Calculated properties

Crystal, Method, Remark, Result
one adsorbed tantalum atom at a step with a triangular microfacet (B type) on the (111) surface of platinum, transition-state theory on PBEsol, "the same calculation in r2SCAN+rVV10 missed its lab check on barriers; the adatom is metastable, as it's lower once it enters or rearranges the surface", per-path rate constant for hopping along the foot of the step at 25 °C 12 s⁻¹; per-path rate constant for hopping along the foot of the step at 100 °C 2200 s⁻¹; per-path rate constant for hopping along the foot of the step at 250 °C 830000 s⁻¹; per-path rate constant for hopping along the foot of the step at 400 °C 2.2e+07 s⁻¹
isolated Pd adatom at the A-type step (square microfacet) of Ru(0001), transition-state theory on RPBE with PBEsol's prefactor, the same calculation in r2SCAN+rVV10 missed its lab check on barriers, per-path rate constant for hopping along the foot of the step at 25 °C 37000 s⁻¹; per-path rate constant for hopping along the foot of the step at 100 °C 1.5e+06 s⁻¹; per-path rate constant for hopping along the foot of the step at 250 °C 1.1e+08 s⁻¹; per-path rate constant for hopping along the foot of the step at 400 °C 1.1e+09 s⁻¹
lone Cu adatom at a step of Ni(100) whose edge runs along a close-packed row, transition-state theory on RPBE, the same calculation in r2SCAN+rVV10 missed its lab check on barriers, per-path rate constant for hopping along the foot of the step at 25 °C 4.2e+07 s⁻¹; per-path rate constant for hopping along the foot of the step at 100 °C 4.1e+08 s⁻¹; per-path rate constant for hopping along the foot of the step at 250 °C 5.5e+09 s⁻¹; per-path rate constant for hopping along the foot of the step at 400 °C 2.3e+10 s⁻¹
a single Mg adatom at an A step (with a square microfacet) of Cu(111), transition-state theory on RPBE with r2SCAN+rVV10's prefactor, the same calculation in r2SCAN+rVV10 missed its lab check on barriers, per-path rate constant for hopping along the foot of the step at 25 °C 1.1e+10 s⁻¹; per-path rate constant for hopping along the foot of the step at 100 °C 3.5e+10 s⁻¹; per-path rate constant for hopping along the foot of the step at 250 °C 1.3e+11 s⁻¹
a single Ti adatom at a close-packed step of Rh(100), transition-state theory on PBEsol, the same calculation in r2SCAN+rVV10 missed its lab check on barriers, per-path rate constant for hopping along the foot of the step at 25 °C 21 s⁻¹; per-path rate constant for hopping along the foot of the step at 100 °C 4200 s⁻¹; per-path rate constant for hopping along the foot of the step at 250 °C 1.8e+06 s⁻¹; per-path rate constant for hopping along the foot of the step at 400 °C 5.1e+07 s⁻¹
a single Al adatom at an A step (with a square microfacet) of Ag(111), transition-state theory on PBEsol with r2SCAN+rVV10's prefactor, "the same calculation in r2SCAN+rVV10 missed its lab check on barriers; the adatom is metastable, as it's lower once it enters or rearranges the surface", per-path rate constant for hopping along the foot of the step at 25 °C 220000 s⁻¹; per-path rate constant for hopping along the foot of the step at 100 °C 6.7e+06 s⁻¹; per-path rate constant for hopping along the foot of the step at 250 °C 3.4e+08 s⁻¹; per-path rate constant for hopping along the foot of the step at 400 °C 3e+09 s⁻¹
isolated Zr adatom at the A-type step (square microfacet) of Re(0001), transition-state theory on RPBE with r2SCAN+rVV10's prefactor, the same calculation in r2SCAN+rVV10 missed its lab check on barriers, per-path rate constant for hopping along the foot of the step at 25 °C 3.1e+09 s⁻¹; per-path rate constant for hopping along the foot of the step at 100 °C 1.2e+10 s⁻¹; per-path rate constant for hopping along the foot of the step at 250 °C 5.3e+10 s⁻¹
single Sb adatom at a close-packed step of fcc Co(100), transition-state theory on RPBE, the same calculation in r2SCAN+rVV10 missed its lab check on barriers, per-path rate constant for hopping along the foot of the step at 25 °C 1.5e+07 s⁻¹; per-path rate constant for hopping along the foot of the step at 100 °C 1.6e+08 s⁻¹; per-path rate constant for hopping along the foot of the step at 250 °C 2.5e+09 s⁻¹; per-path rate constant for hopping along the foot of the step at 400 °C 1.1e+10 s⁻¹
one adsorbed platinum atom at a step with a triangular microfacet (B type) on the (0001) surface of magnesium, transition-state theory on PBEsol with r2SCAN+rVV10's prefactor, "the same calculation in r2SCAN+rVV10 missed its lab check on barriers; the adatom is metastable, as it's lower once it enters or rearranges the surface", per-path rate constant for hopping along the foot of the step at 25 °C 4300 s⁻¹; per-path rate constant for hopping along the foot of the step at 100 °C 240000 s⁻¹; per-path rate constant for hopping along the foot of the step at 250 °C 2.3e+07 s⁻¹; per-path rate constant for hopping along the foot of the step at 400 °C 2.8e+08 s⁻¹